PBE0-D3(BJ)//ωB97X-D3(BJ) predicts that the gas-phase reaction Si(OCH3)3(CH2CH2CH3) + C6H5OH → Si(OCH3)2(OC6H5)(CH2CH2CH3) + CH3OH (second reactant: a molecular model of a phenolic hydroxyl; surface modeled: an oxidised carbon mask, or a resist) (remark: not checked against measurements) has a singlet TS enthalpy relative to isolated reactants (T = 298 K) of 81.8 kJ/mol.

r²SCAN-D4//ωB97X-D3(BJ) predicts that the gas-phase oxidative addition of HCl to Co(CH2CHCH2)(CO)2 to form CoH(CH2CHCH2)Cl(CO)2 (remark: the same calculation in ωB97M-V missed its lab check on activation energies) has a singlet TS enthalpy relative to isolated reactants (T = 298 K) of 12.8 kJ/mol.

r²SCAN+rVV10 predicts that the band of the N-H stretch of hydrogen-bonded NH bonded to two Si (one mode per cell) on amorphous Si3N4 with 4.3 F and 4.3 NH per nm² (1.2 nm² per periodic cell) (remark: one small patch, and a learned potential made the glass) has a mean bond length ⟨r⟩ of the stretching bonds of 1.015 angstrom, a longitudinal Cartesian force constant between the bonded atoms of 40.9 eV/Å² and a H-bond length d(H···F) of 2.19 angstrom.

r²SCAN+rVV10 with HSE06 band edges + a polaron self-interaction correction predicts that a Cu substitutional on Cd (Cu(Cd)) in wurtzite cadmium sulfide (remark: this method missed its lab check on levels) has a ZPL (e⁻ capture at q = 0) of 0.80 eV, a reorganisation energy λ for electron capture by a centre of charge 0 of 0.19 eV, an average phonon energy for electron capture in charge state 0 of 22 meV, a S (Huang–Rhys, lower bound) for e⁻ capture at q = 0 of 8.8, a classical ΔEb for nonradiative electron capture at charge 0 of 0.49 eV and an emission FWHM at 300 K for electron capture in charge state 0 of 0.24 eV.

harmonic transition-state theory on RPBE//rev-vdW-DF2 gives the reaction Ta(N(CH3)2)* + H* → Ta* + HN(CH3)2* on Si-terminated TaSi2(10-12) (remark: the saddle is only one stage's, and another may be higher; DFT didn't follow the whole path) a base-10 logarithm of the per-site forward rate constant in s⁻¹ at 200 °C and unit coverages of -7.7, a base-10 logarithm of the per-site forward rate constant in s⁻¹ at 300 °C and unit coverages of -4.0, a base-10 logarithm of the per-site forward rate constant in s⁻¹ at 400 °C and unit coverages of -1.5 and a log10 of the reverse reaction rate per site in s⁻¹ at unit coverages and 300 °C of 8.4.

ωB97X-D3(BJ) gives gaseous CF3NO (name: trifluoronitrosomethane) a d(C-F) of 1.328 angstrom, a r(C-N) of 1.530 angstrom and a r(N-O) of 1.182 angstrom.

B2GP-PLYP-D3(BJ)//ωB97X-D3(BJ) gives the gas-phase dissociative electron attachment e⁻ + ZrCpBr3 → ZrBr3⁻ + Cp (remark: not checked against measurements; a ground state's spin is unsure) a thermochemical threshold at 0 K of 3.08 eV.

ωB97X-D3(BJ) predicts that gaseous MoOClBr⁻ (doublet, anion of: bromochlorooxomolybdenum) has an ω_harm (mode 1 of 6, numbered by increasing wavenumber) of 78 cm^-1, an ω_harm (mode 2 of 6, numbered by increasing wavenumber) of 131 cm^-1, an ω_harm (mode 3 of 6, numbered by increasing wavenumber) of 176 cm^-1, an ω_harm (mode 4 of 6, numbered by increasing wavenumber) of 254 cm^-1, an ω_harm (mode 5 of 6, numbered by increasing wavenumber) of 360 cm^-1 and an ω_harm (mode 6 of 6, numbered by increasing wavenumber) of 1064 cm^-1.